When Rb$_{2}$BiHBr$_{6}$ in Cm, no. 8 is calculated with HSE06, the calculated minimum vertical gap between the valence and conduction bands is 4.06 eV, the calculated band gap with SOC is 3.07 eV and the calculated smallest direct gap including spin–orbit coupling (SOC) is 3.41 eV.
We ran r2SCAN+U on La$_{2}$CoSnO$_{6}$ (lanthanum cobalt tin oxide) in P2$_{1}$/c, no. 14 and found that its magnitude of C$_{Q}$(Co) is 100 MHz, its highest nuclear quadrupole resonance frequency of cobalt is 21.3 MHz, its Sn-site V$_{zz}$ is -1.64 ×10²¹ V/m² and its η$_{Q}$(Sn) is 0.70.
We ran r2SCAN on PaPtBe in P63/mmc and found that its formation energy is -0.71 eV per atom.
When the Mg-Cu-Au-Bi compound Mg$_{2}$CuAuBi$_{2}$ in Pm, no. 6 is calculated with r2SCAN, the atomic volume is 23.0 Å^3/atom.